Computed values

[transition-state theory on optB88-vdW//r2SCAN+rVV10] clean TiN(100) surface, (1-ethyl-1,4-cyclohexadiene)(ethylbenzene)ruthenium adsorbed on a full inhibitor layer of pyridine (bound by pyridine → C5H4N* + ½ H2; 4.5 per nm²), 1.78 nm² slab cell, gas phase at 10 Pa (remark: not checked against measurements; its electronic state is in doubt; with estimated vibrations): log₁₀ of the equilibrium fractional surface coverage of the undissociated molecule at 250 °C, reactions excluded = -8.4
[transition-state theory on rev-vdW-DF2//r2SCAN+rVV10] amorphous Si3N4 surface with 4.3 NH2 nm⁻² and 4.3 NH nm⁻², bis(tert-butylimido)bis(dimethylamido)molybdenum adsorbed, 2.33 nm² slab cell, gas phase at 10 Pa (remark: not checked against measurements; one patch of a glass that a learned potential made; the slab has a lower form): log₁₀ of the equilibrium fractional surface coverage of the undissociated molecule at 250 °C, reactions excluded = -7.0
[transition-state theory on HSE06-D3(BJ)//r2SCAN+rVV10] a-SiO2 (4.1 OH/nm²), tricarbonyl(trimethylenemethane)ruthenium adsorbed on a full inhibitor layer of trimethoxy(propyl)silane (bound by Si(nPr)(OMe)3 + H* → SiC5H13O2* + CH4O; 2.8 per nm²), less one molecule per cell,, 1.45 nm² slab cell, gas phase at 10 Pa (remark: not checked against measurements; one patch of a glass that a learned potential made; the slab has a lower form; with estimated vibrations): log₁₀ of the equilibrium fractional surface coverage of the undissociated molecule at 250 °C, reactions excluded = -6.3
[transition-state theory on r2SCAN+rVV10] a-Al2O3 (7.2 OH/nm²), tetrakis(dimethylamido)molybdenum adsorbed on a full inhibitor layer of acetylacetone (enol) (bound by Hacac + OH* → C5H7O2* + H2O; 3.6 per nm²), 1.11 nm² slab cell, gas phase at 10 Pa (remark: not checked against measurements; one patch of a glass that a learned potential made; the slab has a lower form; with estimated vibrations): log₁₀ of the equilibrium fractional surface coverage of the undissociated molecule at 250 °C, reactions excluded = -9.5
[transition-state theory on optB88-vdW//r2SCAN+rVV10] bare Cu(111), tricarbonyl(trimethylenemethane)ruthenium adsorbed on a full inhibitor layer of hexanethiol (bound by HexSH → C6H13S* + ½ H2; 6.1 per nm²), less one molecule per cell,, 1.48 nm² cell, gas at 10 Pa (remark: not checked against measurements; with estimated vibrations): log₁₀ of the equilibrium fractional surface coverage of the undissociated molecule at 250 °C, reactions excluded = -7.2
[transition-state theory on optB88-vdW//r2SCAN+rVV10] bare tungsten(110), HfI4 adsorbed on a full inhibitor layer of ethanol (bound by EtOH → C2H5O* + ½ H2; 6.7 per nm²), less one molecule per cell,, 1.48 nm² slab cell, gas phase at 10 Pa (remark: not checked against measurements; the reference layer relaxed to a lower form; with estimated vibrations): log₁₀ of the equilibrium fractional surface coverage of the undissociated molecule at 250 °C, reactions excluded = -8.7
[transition-state theory on optB88-vdW//r2SCAN+rVV10] bare Co(0001), tetrakis(dimethylamido)hafnium adsorbed on a full inhibitor layer of ethanol (bound by EtOH → C2H5O* + ½ H2; 5.4 per nm²), less one molecule per cell,, 1.47 nm² cell, gas at 10 Pa (remark: not checked against measurements; the reference layer relaxed to a lower form; with estimated vibrations): log₁₀ of the equilibrium fractional surface coverage of the undissociated molecule at 250 °C, reactions excluded = -8.1
[transition-state theory on r2SCAN+rVV10] model native oxide of Cu: Cu2O(100), bridging OH coverage 5.6 per nm², bis(2,4-dimethylpentadienyl)ruthenium adsorbed, 1.43 nm² slab cell, gas phase at 10 Pa (remark: not checked against measurements): log₁₀ of the equilibrium fractional surface coverage of the undissociated molecule at 250 °C, reactions excluded = -4.9
[transition-state theory on rev-vdW-DF2//r2SCAN+rVV10] bare ruthenium(0001), HfCl4 adsorbed on a full inhibitor layer of methanethiol (bound by MeSH → CH3S* + ½ H2; 6.3 per nm²), 1.57 nm² slab cell, gas phase at 10 Pa (remark: not checked against measurements; the inhibitors move aside, over an unknown barrier; with estimated vibrations): log₁₀ of the equilibrium fractional surface coverage of the undissociated molecule at 250 °C, reactions excluded = -6.9
[transition-state theory on r2SCAN+rVV10] a-HfO2 (6.7 OH/nm²), MoO2Cl2 adsorbed on a full inhibitor layer of 3-hexyne (bound by hexyne + H* → C6H11*; 2.5 per nm²), 1.19 nm² slab cell, gas phase at 10 Pa (remark: not checked against measurements; one patch of a glass that a learned potential made; with estimated vibrations): log₁₀ of the equilibrium fractional surface coverage of the undissociated molecule at 400 °C, reactions excluded = -10.1
[transition-state theory on r2SCAN+rVV10] a-InGaZnO4 (6.9 OH/nm²), HfCl4 adsorbed on a full inhibitor layer of butanethiol (bound by BuSH + OH* → C4H9S* + H2O; 5.2 per nm²), 1.16 nm² slab cell, gas phase at 10 Pa (remark: not checked against measurements; one patch of a glass that a learned potential made; the slab has a lower form; with estimated vibrations): log₁₀ of the equilibrium fractional surface coverage of the undissociated molecule at 250 °C, reactions excluded = -9.9
[transition-state theory on HSE06-D3(BJ)//r2SCAN+rVV10] AlN(0001) with 75% of the surface Al atoms bearing NH2 and 25% bearing NH3, MoO2Br2 adsorbed, 1.00 nm² slab cell, gas phase at 10 Pa (remark: not checked against measurements; includes a surface proton's move; the polar slab has an unscreened field): log₁₀ of the equilibrium fractional surface coverage of the undissociated molecule at 250 °C, reactions excluded = -5.2
[transition-state theory on r2SCAN+rVV10] bare molybdenum(110), HfCl4 adsorbed on a full inhibitor layer of trimethoxy(propyl)silane (bound by Si(nPr)(OMe)3 → SiC5H13O2* + CH2O* + ½ H2; 2.0 per nm²), 1.54 nm² slab cell, gas phase at 10 Pa (remark: not checked against measurements; it binds more strongly between the inhibitors; with estimated vibrations): log₁₀ of the equilibrium fractional surface coverage of the undissociated molecule at 250 °C, reactions excluded = -8.7
[transition-state theory on optB88-vdW//r2SCAN+rVV10] m-ZrO2(-111) hydroxylated with 4.5 bridging OH nm⁻², HfCl4 adsorbed on a full inhibitor layer of butanal (bound by butanal + H* → C4H9O*; 3.0 per nm²), less one molecule per cell,, 1.33 nm² slab cell, gas phase at 10 Pa (remark: not checked against measurements; with estimated vibrations): log₁₀ of the equilibrium fractional surface coverage of the undissociated molecule at 250 °C, reactions excluded = 0.0
[transition-state theory on optB88-vdW//r2SCAN+rVV10] 2×1 reconstruction of the Si0.5Ge0.5 (100) surface terminated with one hydrogen per dimerized atom, tricarbonyl(trimethylenemethane)ruthenium adsorbed, 1.22 nm² slab cell, gas phase at 10 Pa (remark: not checked against measurements; one random arrangement of the alloy): log₁₀ of the equilibrium fractional surface coverage of the undissociated molecule at 250 °C, reactions excluded = -8.4